Computed values

With LDA on r²SCAN+rVV10 geometries, we obtain for As in place of N at the 180° domain wall on (21-30) in wurtzite AlN (an IDB* with a kink every 2½ cells, whose step moves those kinks, charge 0, one defect per 82 Å² of wall) (remark: not checked against measurements) an energy barrier for the DW to step through the point defect, easy direction of motion of 0.735 eV, an activation energy for the domain wall to step through the defect (harder direction) of 0.755 eV, an overall migration barrier of the domain wall past the defect in the easier direction of 1.175 eV, a highest overall energy barrier for domain-wall motion past the defect in the harder direction of 1.222 eV and an E_b of the pristine domain wall (same wall area) of 0.976 eV.

With r²SCAN on r²SCAN+rVV10 geometries, we obtain for the Mn_Ti–V_O defect complex at the 180° (100) domain wall in tetragonal PbTiO3 (pseudomorphic to SrTiO3 in a and b, two-site defect carrying charge 0 at (0.5, 0.5, 0.5) and (0.5, 0, 0.5) in the high-symmetry nonpolar cell, 1 per 65 Å² of DW, motion in the flat-wall approximation) (remark: not checked against measurements) an energy barrier for the DW to step through the point defect, easy direction of motion of 0.113 eV, an activation energy for the domain wall to step through the defect (harder direction) of 0.113 eV, an overall migration barrier of the domain wall past the defect in the easier direction of 0.799 eV, a highest overall energy barrier for domain-wall motion past the defect in the harder direction of 0.800 eV and an E_b of the pristine domain wall (same wall area) of 0.330 eV.

With HSE06 on r²SCAN+rVV10 geometries, we obtain for wurtzite GaN with a nitrogen vacancy at a 180° domain wall on the (10-10) plane (IDB* zigzag wall, q = +3, 99 Å² of wall per defect, wall kept planar as it moves) (remark: not checked against measurements; uncorrected for its images' field, which can attract the wall) an energy barrier for the DW to step through the point defect, easy direction of motion of 2.322 eV, an activation energy for the domain wall to step through the defect (harder direction) of 3.153 eV, an overall migration barrier of the domain wall past the defect in the easier direction of 3.900 eV and a highest overall energy barrier for domain-wall motion past the defect in the harder direction of 3.956 eV.

Calculations on substitutional Si on the Al site at the 180° domain wall lying in the (10-10) plane of wurtzite AlN (zigzag inversion domain boundary IDB*, +2% biaxial strain in the basal plane, charge state +1, one defect per 93 Å² of wall area, wall kept planar as it moves) with LDA on r²SCAN+rVV10 geometries (remark: not checked against measurements; uncorrected for its images' field, which can attract the wall) yield an energy barrier for the DW to step through the point defect, easy direction of motion of 2.819 eV, an activation energy for the domain wall to step through the defect (harder direction) of 2.966 eV, an overall migration barrier of the domain wall past the defect in the easier direction of 2.890 eV and a highest overall energy barrier for domain-wall motion past the defect in the harder direction of 2.966 eV.